Simulation summary

Q: What does DFT (PBEsol) give for CuInTe2 [I-42d] (-1% uniaxial strain along [100])?
A: The lowest ω_opt(Γ) (< 0 if imaginary) is 47.84 1/cm.

Q: What does r2SCAN meta-GGA give for InGa3P3Sb [R3m]?
A: The lowest ω_opt(Γ) (< 0 if imaginary) is 30.78 1/cm.

Task: estimate the DFT (PBEsol) result for ilmenite-type NbNaO3 (-2% biaxial strain in the (0001) plane).
Answer: lowest ω_opt(Γ) (< 0 if imaginary) 157.5 1/cm, ⟨ε∞⟩ 3.996, directionally averaged long-wavelength refractive index 1.999 and ne − no -0.410

Q: What does r2SCAN meta-GGA give for MnAlSn [Pnma] (+0.8% biaxial strain in the (001) plane)?
A: The lowest ω_opt(Γ) (< 0 if imaginary) is 98.44 1/cm.